compound  space group  method  result
MgHgSe2  P3m1  r2SCAN+rVV10 shifted to the HSE06 gap  ordinary refractive index at 589 nm 2.68; RI at 589 nm (along c) 2.73
MgCdTe2  I-42d  r2SCAN+rVV10  Vzz(Te) -9.79 ×10²¹ V/m²; EFG asymmetry parameter η at the Te site 0.91